Computed values

PBE+D3(BJ) gives platinum(IV) sulfide (PtS2) (P-3m1) (+0.8% uniaxial strain along [1-100]) a mean transverse strain of -0.357 %. DFT-PBEsol predicts that Al3 B1 N6 Sc2 (Cm) has a volume of 11.2 Å³ per atom. PW91 predicts that Fe1 Pt3 (Pm-3m) (on the lattice of Ni3Fe) has a density of states within about 0.2 eV of the Fermi level of 1.091 states/eV per atom, a mean Fermi velocity of 3.725 10⁵ m/s, a spin polarisation near the Fermi level of -30.94 % and a largest spin moment on one atom of 2.419 μB. In experiments on unstrained Fe1 Pt3 (phase not stated), the ordered moment is 3.3 μB (for Fe). rev-vdW-DF2 gives Cd1 Ge1 O4 Sn2 (Cm) (at 2 GPa) a lattice constant a of 4.835 Å, a lattice constant b of 4.621 Å, a lattice constant c of 11.10 Å, a density of 6.594 g/cm³, a mean distance to the nearest neighbour of 2.110 Å and a mean distance from the Cd site to its 2 nearest neighbours of 2.287 Å. DFT-HSE06 predicts that Ba2 O6 Ti1 Zr1 (P4mm) has a calculated smallest direct gap of 3.999 eV. DFT-PBE gives a 2D sheet of Se2 Te2 Ti1 Zr1 (+3% biaxial strain in its plane) a calculated band gap of 0.00 eV. DFT-PBE predicts that Ge1 Nb1 Ta1 (P3m1) (remark: without LO-TO splitting) has a highest zone-center phonon frequency of 268 cm⁻¹. DFT-PBEsol gives As1 Ga4 P3 (Amm2) (+0.75% uniaxial strain along [100]) a longest distance from P to its first shell of neighbours of 2.382 Å and a mean transverse strain of -0.172 %. PET-MAD-S 1.6 (machine-learned potential) predicts that N6 Nb5 (P63/mcm) (+2% biaxial strain in the (11-20) plane, other dimensions held) has an energy relative to the unstrained cell of 16.02 meV/atom and a mean in-plane stress, positive in tension of 11.12 GPa. PET-OMat-S (machine-learned potential) gives Mo3 N4 Zr1 (C2/m) a lowest optical phonon at the zone centre (negative if imaginary) of 55.69 cm⁻¹. DFT-PBEsol gives TaNb3C4 (P-6m2) a volume of 12.9 Å³ per atom. PET-OMat-S (machine-learned potential) gives Nb1 Ta1 (R-3m) a lowest optical phonon at the zone centre (negative if imaginary) of 132.7 cm⁻¹. DFT-PBE predicts that CaCoO2 (P4/mmm) (+1% uniaxial strain along [100]) has a density of states within about 0.2 eV of the Fermi level of 0.766 states/eV per atom, a mean Fermi velocity of 2.702 10⁵ m/s, a spin polarisation near the Fermi level of -74.92 %, a largest spin moment on one atom of 1.745 μB, an energy relative to the unstrained cell of 0.623 meV/atom and a uniaxial stress, positive in tension of 1.533 GPa. PET-OMat-S (machine-learned potential) gives Ir1 La1 Si3 (I4mm) (-3% biaxial strain in the (001) plane, other dimensions held) a lowest optical phonon at the zone centre (negative if imaginary) of 123.6 cm⁻¹. PET-OMAD-S (machine-learned potential) predicts that rock-salt potassium chloride has a bulk modulus of 18 GPa. In the lab, it shows a bulk modulus of 17.4 GPa (NaCl structure, 298 K, adiabatic). DFT-PBEsol gives Bi1 Hf2 Li1 O6 (I-42m) (remark: doubtful) a hole mass (harmonic mean over directions) of 1.341 m_e.